Computed values

Ir(C2H4)Cp adsorbed on Ir(100) by rev-vdW-DF2 (remark: an adsorbate's ring lies on the surface, and has nearly left its metal) => total net Bader charge summed over the adsorbate atoms -0.10 e, adsorption-induced work function change at a coverage of one adsorbate per 1.19 nm² -1.24 eV, harmonic ν_max of the adsorbate 3100 cm^-1
atomic H on Cp-precovered Rh(211) (1.7 Cp/nm²), periodic surface cell of 1.78 square nanometres by rev-vdW-DF2 (remark: the search may have missed a lower arrangement of the layer) => total net Bader charge summed over the adsorbate atoms -0.20 e, adsorption-induced work function shift Δφ 0.04 eV, harmonic ν_max of the adsorbate 1292 cm^-1
SiH2I2 adsorbed on Si-terminated HfSi(210) (axes b < c < a) by rev-vdW-DF2 (remark: an adsorbate has partly split; some starts fell apart, so it may be short-lived) => total net Bader charge summed over the adsorbate atoms -1.01 e, adsorption-induced work function change at a coverage of one adsorbate per 1.07 nm² 0.64 eV, harmonic ν_max of the adsorbate 2100 cm^-1
NH2 adsorbed on fluorinated bixbyite In2O3(111), with 10.1 F per nm², coverage 0.56 per nm², intact by r2SCAN+rVV10 (remark: a self-trapped state could be lower; the gap nearly closes, so it's sensitive to the cell and method; one of several forms of this termination; a bond of the surface opens) => q_ads (Bader, net) 0.28 e, ΔE_vac on adsorption -0.63 eV, absolute value of the Hirshfeld magnetic moment on the adsorbate 0.00 Bohr magnetons